## rock-salt TaC, +3% [110] uniaxial strain
HSE06 results
electronic DOS in a window of about ±0.2 eV centered on the Fermi energy: 0.257 states/eV per atom
Fermi velocity averaged over the Fermi surface: 11.59 10⁵ m/s
uniaxial stress (tension positive): 15.12 GPa